First-principles data

PBE0-D3(BJ) predicts that the gas-phase reaction InMe2(NMe2) → InHMe2 + MeN=CH2 has a modulus of the imaginary harmonic frequency of the transition structure of 691 cm^-1, a d(C-H) of the breaking bond in the transition state of 1.702 Å, a d(In-N) of the breaking bond in the transition state of 2.329 Å and an In···H separation in the TS structure for the nascent bond of 1.915 Å. r2SCAN+rVV10 on rescaled r2SCAN geometries gives F_i in CoSi (P2_13) (P_F2 = 1 bar, solid solution only, compounds not considered) (remark: not checked against measurements) a log₁₀ solubility of F (F/host atomic ratio) at 100 °C of -43.0, a log₁₀ solubility of F (F/host atomic ratio) at 400 °C of -25.7 and a log₁₀ solubility of F (F/host atomic ratio) at 800 °C of -17.7. r2SCAN gives Re on Si's site in beta-Si3N4 (P63/m) (net spin 1 μB at charge -4 and 2 μB at charge -5, in a metastable form at charge -5) (remark: one charge is never the lowest (negative U); an unsure charge correction; one charge would lose its carrier to a band; such values missed their lab check) a reorganization energy in charge state -4, from the optimized geometry of charge state -5 of 0.88 eV, a S (q = -4, from the q = -5 geometry) of 29, a ħΩ (charge -4, -4/-5 configuration coordinate) of 24 meV, a reorganization energy in charge state -5, from the optimized geometry of charge state -4 of 1.13 eV, a S (q = -5, from the q = -4 geometry) of 34 and a ħΩ (charge -5, -4/-5 configuration coordinate) of 29 meV. r2SCAN predicts that wurtzite AlN with Be on 8.33% of the cation sites and Ge on 8.33% of the cation sites (stress-free, one quasi-random Al40Be4Ge4N48 cell, single domain) (remark: not checked against measurements) has a stiffness tensor element c11 of 401 GPa, a stiffness tensor element c12 of 133 GPa, a stiffness tensor element c13 of 102 GPa, a stiffness tensor element c33 of 375 GPa and a stiffness tensor element c44 of 121 GPa. LAK on r2SCAN geometries gives an O atom (neighbours Ga at 1.83 Å (which has 4 O), Ga at 1.89 Å (5 O), Zn at 2.16 Å (4 O); 2.3 Å from the defect) at an O vacancy holding two H (charge 0; as two H on metals; the missing O was bonded to 3 Ga; nearest metals Ga at 1.8 Å, Ga at 2.0 Å, Ga at 2.4 Å, Ga at 2.8 Å and Zn at 3.2 Å) in amorphous multicomponent oxide with In, Ga and Zn cations in a mole ratio of 1:4:1 (remark: such values missed their lab check; a learned potential made the glass) a C_Q(¹⁷O) of 4.61 MHz and an asymmetry parameter of the nuclear quadrupole interaction of 0.24. r2SCAN gives the (N_O–S_O) defect complex in α-quartz SiO2 (P3_221) (net charge -1 e) a Si Bader charge (one atom, 1.0 Å from the defect center) of 3.07 e, a 2-atom average of the O net atomic charge (Bader) at 2.3 Å from the defect center of -1.63 e, a Si Bader charge (one atom, 2.4 Å from the defect center) of 3.11 e, an O Bader charge (one atom, 2.8 Å from the defect center) of -1.61 e, a Si Bader charge (one atom, 2.9 Å from the defect center) of 3.17 e and an O Bader charge (one atom, 3.2 Å from the defect center) of -1.62 e. optB88-vdW//rev-vdW-DF2 gives SiH4* → SiH3* + H* on Si-terminated C54-TiSi2(111) with 8.8 Br/nm² preadsorbed (supercell area of 1.36 nm²) (remark: the same calculation in rev-vdW-DF2 missed its lab check on clean surfaces' barriers; the surface itself rearranges; an adsorbed state may be short-lived; the layer has a lower arrangement that the search missed; the barrier may be too high, as the path starts above the reactants' lowest state; counts from the reactant's rearranged layer; the top may be too high, as its layer is in a higher form than the reactant's; the search may have missed a lower arrangement of the layer; may include a further rebuilding of the surface; the layer is metastable) a reverse activation barrier from the separately adsorbed products of 1.10 eV. r2SCAN+rVV10 gives GeH4 adsorbed on amorphous Al2O3 surface with an OH density of 7.2 nm⁻² (surface cell area 1.11 nm²) (remark: includes a surface proton's move; one patch of a glass that a learned potential made; the slab has a lower form) a difference in cell dipole moment, after minus before adsorption (positive if its positive end points outward) of -0.01 e Å, a zero-point energy (ZPE) contribution to the adsorption energy of 0.06 eV and a ΔS_ads (harmonic, 250 °C, 1 bar) of -120 J/(mol K). CCSD(T) with measured sublimation enthalpies predicts that TaBr5(g) + 5 Al(CH3)3(g) → Ta(s) + 5 Al(CH3)2Br(g) + 5 CH3(g) has a ΔH(298 K) of reaction of 5.83 eV. transition-state theory on rev-vdW-DF2//r2SCAN+rVV10 predicts that the etch step *Zn + *OH + HF(g) → *Zn-F + H2O(g) (HF turning OH into H2O) on hydroxylated wurtzite ZnO(0001), with 5.6 bridging OH per nm² (1.08 nm² supercell) (remark: not checked against measurements; a higher saddle may lie on the way; the polar slab has an unscreened field; the products lie above the transition state; the saddle covers only a later part of the step) has a log10(k [s⁻¹]) from the initial minimum at 25 °C of 9.5, a log10(k [s⁻¹]) from the initial minimum at 250 °C of 11.0 and a log10(k [s⁻¹]) from the initial minimum at 600 °C of 11.8. ωB97M-V/C-PCM//B3LYP-D4 gives the aqueous Sn(OH)3-OSn(OH)3 + H2SO4 reaction (Sn–O cleavage, SnO2 cluster model) (via initial addition of the incoming ligand to the metal, 1 M etchant as a preformed complex, 3 added explicit waters) (remark: this method missed its lab check; the change with temperature is unreliable; the metal has fewer neighbors than in many solids, so may react far more easily than its film; the metal may hold too few waters; ωB97M-V's barriers on metals are below measured ones; forms with a further bridge, which can be much lower, were left out) a log10(k_Eyring/s⁻¹) per bond at 80 °C with 1 mol/L pre-associated etchant of 3.3 and a log10(k_Eyring/s⁻¹) per bond at 160 °C with 1 mol/L pre-associated etchant of 5.2. r2SCAN+rVV10 gives Mo_3 cluster on the clean RuO2(110) surface (lowest-energy geometry found, no chemical reaction with the support) (remark: this method missed its lab check; a much lower form may have been missed; rests on an intact structure that is metastable against reacting with the surface; the slab's magnetism may be an artefact) an adatom detachment energy (one atom, final state an isolated adatom) of 1.15 eV. B2GP-PLYP-D3(BJ)//ωB97X-D3(BJ) gives the gas-phase dissociative electron attachment e⁻ + TiCl2(NEt2) → TiCl(NEt2) + Cl⁻ (remark: not checked against measurements) a thermodynamic threshold (T = 0 K) of 1.37 eV. ωB97M-V/SMD//B3LYP-D4 with no outer waters predicts that [Ti(C5H7O2)(OH)3(H2O)] dissolved in water (distorted octahedral, singlet, ligand bound by 2 carbonyl O; ligand, in any protonation state: acetylacetonate) has a lowest Wiberg bond order from Ti to the ligand's carbonyl O of 0.43, a highest Wiberg bond order from Ti to the ligand's carbonyl O of 0.44, a smallest Wiberg bond order among the Ti–OH bonds of 0.89, a highest WBI among the Ti–OH bonds of 0.97 and a Wiberg bond index between titanium and the aqua ligand of 0.20. transition-state theory on rev-vdW-DF2//r2SCAN+rVV10 gives the reaction Si-H* + AlCl3 → Si-AlCl2* + HCl (ligand exchange on a hydrogen-ended surface) on Si(111), with one H on each top Si atom (1.15 nm² cell) (remark: not checked against measurements) a log10 surface reaction rate constant (s⁻¹, from the adsorbed state, 300 °C) of 0.5 and a log10 surface reaction rate constant (s⁻¹, from the adsorbed state, 400 °C) of 2.3. a collision-limit estimate on ωB97M(2)//PBE0-D3(BJ) predicts that the gas-phase reaction Li(NH2) → Li + NH2 (remark: not checked against measurements) has a log10 of the upper-bound first-order rate constant (s⁻¹) in the high-pressure limit at 200 °C of -17.3, a log10 of the upper-bound first-order rate constant (s⁻¹) in the high-pressure limit at 300 °C of -11.6 and a log10 of the upper-bound first-order rate constant (s⁻¹) in the high-pressure limit at 400 °C of -7.5. r2SCAN+rVV10 gives Al(NMe2)3 adsorbed on bare TiN(100) (non-dissociative adsorption, θ = 0.86 nm⁻²) a net Bader charge of the adsorbate of 0.05 e and a work function change upon adsorption of -0.18 eV. RPBE gives O_i in Al (Fm-3m) (remark: not checked against measurements) a relative formation energy of O (most stable site = 0) of 0.00 eV. PBEsol on rescaled r2SCAN geometries predicts that a free-standing 2.32 nm thick (100) film of Cu (Fm-3m) (13 atomic layers) (remark: not checked against measurements) has a formation energy per atom relative to the parent bulk crystal at 0 K of 0.108 eV per atom and an effective surface energy γ_eff at 0 K (excess energy per nominal area) of 1.78 J m⁻². HSE06 on r2SCAN geometries gives an O atom (bonded to 2 Ga and 2 Zn; 2.91 Å from the defect) at an O vacancy holding two H (charge 0; as two H on metals; the missing O was bonded to 3 Ga; nearest metals Ga at 1.6 Å, Ga at 2.2 Å, Ga at 3.1 Å, Zn at 3.2 Å and Ga at 3.3 Å) in Ga-Zn-O in the amorphous phase (Ga:Zn at. ratio 2:1) (remark: such values missed their lab check; a learned potential made the glass) a C_Q(¹⁷O) of -3.07 MHz. r2SCAN+rVV10 gives (O2)_S defect in isolated 1L 1T-SnS2 (remark: one charge is never the lowest in HSE06 (negative U); such values missed their lab check) a double donor level (2+/+) above Ev of 0.19 eV, a double donor level (2+/+) below Ec of 1.76 eV, a CTL (+2/+1) w.r.t. vacuum of -6.92 eV, a donor level (+/0) above Ev of 0.02 eV, a donor ionization energy (+/0) of 1.93 eV and a CTL (+1/0) w.r.t. vacuum of -7.09 eV. LAK on r2SCAN geometries gives an O atom (bonded to 3 In and 1 Zn; 2.71 Å from the defect) at an O vacancy holding one H (charge -1; as H on metal; the missing O was bonded to 2 In, 1 Ga and 1 Zn; nearest metals In at 1.5 Å, In at 1.8 Å, In at 2.6 Å, In at 2.8 Å and Ga at 3.4 Å) in amorphous In-Ga-Zn oxide (In:Ga:Zn = 2:3:1) (remark: such values missed their lab check; a learned potential made the glass; metals trap two of the electrons, and in HSE06 such forms are almost never as stable as charge +1) a C_Q(¹⁷O) of -2.25 MHz. r2SCAN with semicore states gives an O atom (bonded to 1 Ga and 2 Zn at 1.83 to 1.95 Å) in amorphous In-Ga-Zn oxide (In:Ga:Zn = 1:1:2) (defect-free, quenched sample 1) (remark: such values missed their lab check; a learned potential made the glass; the sign means little, as η is near 1) a C_Q(¹⁷O) of -2.44 MHz. PBE0-D3(BJ) gives gaseous [GaH2(SH)]2 a molecular dipole of 1.58 D, a HOMO energy, E_HOMO of -8.03 eV, a calculated ΔE_HOMO-LUMO of 7.30 eV, an E_ZPE of 129.4 kJ/mol, a S°(298 K) of 375 J/(mol K) and a harmonic frequency of the strongest IR band of 708 cm^-1.